First-principles data

formula, space group, system, theory, remark, surface energy per unit area [J/m2], experimental value
trigonal Y2CH2, P-3m1, "(11-20) face, 5.4 Å film", revPBE, doubtful: it includes the strain energy of another functional's geometry, 1.57, -
tetragonal ZnBiHf, P4/mmm, "(110) face, 6.8 Å film", PBEsol, "doubtful: the cells may differ in a second way, such as a distortion that only some of them made, so their differences needn't come from the stated change", 0.84, -
hexagonal vanadium disilicide, -, "(0001) face, 12.6 Å film", BLYP, doubtful: it includes the strain energy of another functional's geometry, 1.44, -
NiCu, C2/m, "(100) surface, 12.1 Å film", PET-OMat-S (machine-learned potential), -, 1.76, -
orthorhombic RhRu3, Cmcm, "(001) face, 6.5 Å film", PET-OMAD-S (machine-learned potential), -, 2.68, -
orthorhombic VScSi4, F222, "(110) face, 8.3 Å film", PBE, doubtful: it includes the strain energy of another functional's geometry, 1.80, -
hexagonal Nb5TaN6, P-62m, "(10-10) face, 8.9 Å film", r²SCAN, -, 3.20, -
purple plague (AuAl2), Fm-3m, "(110) surface, 10.7 Å film", SevenNet-l3i5 (machine-learned potential), -, 1.00, -
monoclinic Ru2GeSi, P21, "(100) face, 9.6 Å film", MACE-MPA-0 (machine-learned potential), -, 1.75, -
hexagonal Mo3WN4, P-6m2, "(11-20) face, 4.3 Å film", PBE, doubtful: it includes the strain energy of another functional's geometry, 2.47, -
monoclinic GeSiO4, Pc, "(010) face, 21.2 Å film", PBEsol, -, 1.53, -
ilmenite-type LN, R-3, "(0001) face, 14.2 Å film", PBE+D2, doubtful: it includes the strain energy of another functional's geometry, 0.57, -
rhombohedral Al4PAs2Sb, R3m, "(11-20) face, 6.1 Å film", PBE, -, 0.67, -
rhombohedral Zn4HgSe3Te2, R3m, "(11-20) face, 4.2 Å film", PET-OMAD-S (machine-learned potential), -, 0.21, -
trigonal In2NAs, P3m1, "(11-20) face, 5.8 Å film", PBEsol, -, 0.48, -
half-Heusler CoMnSb, -, "(110) face, 10.3 Å film", MACE-MPA-0 (machine-learned potential), -, 1.13, -
PbFBr, P4/nmm, "(100) surface, 10.4 Å film", PET-MAD-S 1.6 (machine-learned potential), -, 0.34, -
hexagonal AlB2 (aluminum diboride), P6/mmm, "(11-20) face, 6.0 Å film", SevenNet-0 (machine-learned potential), -, 1.42, -
GaAl3S6, Cm, "(010) surface, 7.2 Å film", vdW-DF, doubtful: it includes the strain energy of another functional's geometry, 0.59, -
MgCdZn2O4, Amm2, "(010) surface, 7.9 Å film", PBE+D3, doubtful: it includes the strain energy of another functional's geometry, 2.49, -
trigonal AlGaP2, P3m1, "(11-20) face, 3.8 Å film", rSCAN, doubtful: it includes the strain energy of another functional's geometry, 0.73, -
CuPt-ordered AlGaAs2, -, "(11-20) face, 8.0 Å film", revPBE+D3(BJ), doubtful: it includes the strain energy of another functional's geometry, 1.00, -
polar orthorhombic zirconium oxide, -, "(100) face, 13.1 Å film", MACE-MPA-0+D3(BJ) (machine-learned potential), "doubtful: the cells may differ in a second way, such as a distortion that only some of them made, so their differences needn't come from the stated change", 1.42, "ZrO2 (monoclinic, P21/c): mean surface energy 3.4 J/m² (surface enthalpy, anhydrous surface, averaged over facets, calorimetry on nanoparticles)"
monoclinic HfTiO4 (hafnium titanate), P21/m, "(010) face, 7.3 Å film", SevenNet-l3i5 (machine-learned potential), -, 0.60, -
zincblende aluminum arsenide, -, "(110) face, 22.3 Å film", PET-OMat-S (machine-learned potential), -, 0.71, -
orthorhombic NbTaB2, Amm2, "(010) face, 9.8 Å film", PBEsol, -, 4.36, -
rocksalt strontium sulphide, -, "(001) face, 12.0 Å film", r²SCAN, doubtful: it includes the strain energy of another functional's geometry, 0.45, -
SiC, P63/mmc, "(10-10) surface, 12.4 Å film", PBE, doubtful: it includes the strain energy of another functional's geometry, 3.01, "SiC (hexagonal, P63mc): mean surface energy 3 J/m²"
trigonal HgCd2SeTe2, P3m1, "(11-20) face, 9.0 Å film", Stillinger-Weber (force field), -, 0.55, -
NaCl-type lithium hydride, -, "(001) face, 16.1 Å film", SevenNet-0 (machine-learned potential), -, 0.11, -
rutile TiO2, P42/mnm, "(001) surface, 8.8 Å film", MACE-MPA-0 (machine-learned potential), -, 0.98, "TiO2 (rutile, P42/mnm): mean surface energy 2.2 J/m² (anhydrous surface)"
omega-titanium, -, "(11-20) face, 4.5 Å film", PET-OMat-S (machine-learned potential), -, 1.65, "Ti (phase not stated): mean surface energy 1.7 J/m² (high temperature, printed temperature unit doubtful)"